## deposition of iridium on Ir(211) by thermal ALD cycles of Ir(CF3COCHCOCF3)(CO)2/O3/H2, doses: 10 Pa for 2 s then 100 Pa for 10 s then 100 Pa for 10 s, with 5 s purges, hfac: hexafluoroacetylacetonate
a mean-field microkinetic model on optB88-vdW//rev-vdW-DF2 (worse than guessing on published processes) results
remark: this model missed its lab check; every site acts as a step edge in the model; the precursor already loosens a ligand as it lands; the model has no sink for the precursor's carbon, so any that stays limits growth; no growth of Ir; that may be false, as this functional puts deposition too far uphill
net per-cycle Ir growth at 100 °C: 0.00 atoms/nm²